Computed values

According to ωB97M-V//ωB97X-D3(BJ), the gas-phase dissociative ionization e⁻ + Hdmae → NMe2 + CH2CH2OH⁺ (rearranged) + 2 e⁻ (parent molecule: 2-dimethylaminoethanol) has a thermochemical threshold E_th(0 K) of 9.68 eV.
At the transition-state theory on ωB97M-V//r²SCAN+rVV10 level, the reaction HCOOH → O2CH* + H* (by O-H scission, opening one of the surface's Si-O bonds) on amorphous SiO₂ surface with an OH density of 4.1 nm⁻² (1.45 nm² cell, gas at 10 Pa) (remark: r2SCAN+rVV10 missed its lab check on sticking probabilities; a lower path may exist; one patch of a glass that a learned potential made; the slab has a lower form; with estimated vibrations) shows a log10(k/s⁻¹) from the adsorbed state at 250 °C of 0.3.
According to transition-state theory on r²SCAN+rVV10, the reaction SiHCl3 → SiHCl2* + Cl* on pristine Si(100) with tilted dimers in a p(2×2) arrangement (1.18 nm² cell, gas at 10 Pa) (remark: this method missed its lab check on sticking probabilities; a lower path may exist) has a log10 of the net turnover frequency in s⁻¹ at 150 °C, neglecting competing reactions of 2.2, a log10 of the net turnover frequency in s⁻¹ at 250 °C, neglecting competing reactions of 1.8, a log10 of the net turnover frequency in s⁻¹ at 350 °C, neglecting competing reactions of 1.5 and a log10 of the net turnover frequency in s⁻¹ at 450 °C, neglecting competing reactions of 1.4.
According to PBEsol ΔSCF on r²SCAN geometries, N on O's site next to a vacancy of O in bixbyite In2O3 [Ia-3] (charge +1, atom: N with 4 In at 2.10 to 2.23 Å, part of the defect) (remark: such values missed their lab check) has a N 1s binding energy minus that of nitrogen substituting for oxygen in charge state -1 of 1.25 eV.
At the HSE06 level, a vacancy on the N sublattice in beta-silicon nitride [P6₃/m, #176] (charge -2, spin 1/2, on the N site with 3 Si at a mean 1.74 Å, about Cs symmetry, nucleus: N with 3 Si at 1.70 to 1.83 Å, 1.83 Å from the atom with the most spin) shows a N_p↑ − N_p↓ in the atom's PAW sphere of 0.030 electrons.
At the B2GP-PLYP-D3(BJ)//ωB97X-D3(BJ) level, the gas-phase dissociative ionization e⁻ + ScCl3(SMe2) → ScCl3 + Me2S⁺ + 2 e⁻ (remark: not checked against measurements) shows a thermochemical threshold E_th(0 K) of 9.99 eV.
At the transition-state theory on HSE06-D3(BJ) on r²SCAN+rVV10 geometries level, one He atom on free-standing monolayer 1H-WSe2 with two Se vacancies, one in each face and as close as they can be (remark: not checked against measurements; bonds of the sheet break open; rough, by a factor of ten or more; no tunnelling) shows a log10 of the permeation rate per pore in s⁻¹ from the gas at 1 bar and 25 °C of -64.4 and a log10 of the permeation rate per pore in s⁻¹ from the gas at 1 bar and 400 °C of -24.8.
According to RPBE//rev-vdW-DF2, the step in which adsorbed Ti(NH₂)I₂ and adsorbed H react to give adsorbed Ti(NH₂)I and adsorbed HI on N/Ti-terminated TiN(100) (remark: this method puts whole depositions too far uphill) has an energy of reaction with all species adsorbed separately of 1.75 eV.
According to ωB97X-D3(BJ), the gas-phase MoO₂Br₂···AlH₃ adduct formed prior to ligand exchange to MoH(O)₂Br and AlH₂Br (singlet) has an interatomic distance R(Mo-Br) for the bond cleaved during the reaction of 2.38 angstrom, a Mo-Br Mayer bond order (bond broken by the reaction) of 1.13, an interatomic distance R(Al-H) for the bond cleaved during the reaction of 1.67 angstrom, an Al-H Mayer bond order (bond broken by the reaction) of 0.57, a r(Mo–H) for the bond made in the reaction of 2.10 angstrom and a MBO(Mo–H) for the bond formed during the reaction of 0.35.
At the LAK ΔSCF on r²SCAN geometries level, an In atom (neighbours O at 2.09, 2.10, 2.14 and 2.45 Å; H at 1.79 Å; nearest metal Ga at 3.14 Å; 1.79 Å from the defect) at interstitial H (charge -1; as H on metal; nearest metals In at 1.8 Å, Zn at 2.0 Å, Ga at 2.9 Å, Ga at 3.0 Å and Ga at 3.2 Å) in amorphous InGaZnO4 (remark: not checked against measurements; a learned potential made the glass; usually not the lowest form at this charge; includes a lasting rearrangement of the glass; without the cell's charged background, about 0.2 eV higher per unit of positive charge) shows an In 3d BE shift vs. mean In BE of the defect-free film of -0.16 eV.
According to ωB97M-V//ωB97X-D3(BJ), the gas-phase dissociative ionization e⁻ + Si(allyl)Cl3 → SiCl3⁺ + allyl + 2 e⁻ (remark: not checked against measurements) has a thermochemical threshold E_th(0 K) of 11.12 eV.
At the r2SCAN level, In₂O₃ (Ia-3) doped with aluminum to 4.8×10²⁰ cm⁻³ (1.56% of the indium sites) (periodic array of neutral dopants, site beside 6 O, at the undoped r2SCAN lattice, site symmetry -3, no spin-orbit coupling) (remark: not checked against measurements; another form is close in energy, and other methods may prefer it) shows a host-band free-carrier density normalised to the dopant density of 0.00.
At the HSE06 on r²SCAN geometries level, a Zn atom (bonded to 4 O and 1 H; to 5 O without the defect; 1.99 Å from the defect) at an O vacancy holding two H (charge 0; as two H on metals; the missing O was bonded to 3 In and 1 Zn; nearest metals Zn at 2.1 Å, In at 2.2 Å, In at 2.3 Å, In at 2.5 Å and Zn at 3.1 Å) in amorphous 4:2:3 indium-gallium-zinc oxide (remark: such values missed their lab check; a learned potential made the glass) shows a nuclear quadrupole coupling constant C_Q of ⁶⁷Zn of -22.5 MHz.
According to r²SCAN+rVV10, the etch step (*Ge)SiCl3 → *GeCl + SiCl2(g) (SiCl2 leaving; once the site has reacted with 2 HCl) on (2×1)-reconstructed Si₀.₅Ge₀.₅(100) surface with each dimer atom terminated by one chlorine atom (at the Si that starts bonded to Cl at 2.03, Cl at 2.03, Cl at 2.04 and Ge at 2.43 Å, whose 2.03 Å bond breaks, whose 2.43 Å bond breaks, 1.22 nm² cell) (remark: includes the strain of a crowded layer; one random arrangement of the alloy) has a Ge-Cl distance at the transition state (a bond that the reaction forms) of 2.60 Å, a scissile Si–Cl bond length in the transition structure of 2.29 angstrom and a scissile Si–Ge bond length in the transition structure of 3.18 angstrom.
According to r²SCAN+rVV10, an inhibitor layer of butylamine (bound by BuNH2 → C4H10N* + ½ H2) on bare Cu(111) surface (1.48 nm² cell) (remark: this method missed its lab check on layers' densities and losses; the full layer is unfavourable at 200 °C and 100 Pa) has a saturated surface coverage, with filling stopped when sites run out or the energy gain per further molecule is more than 0.5 eV below that of the first of 6.1 molecules per nm².
According to B2GP-PLYP-D3(BJ)//ωB97X-D3(BJ), the gas-phase DEA channel InBr₃(py) + e⁻ → InBr₃⁻ + py (py: pyridine) (remark: not checked against measurements) has a thermochemical threshold E_th(0 K) of -1.00 eV.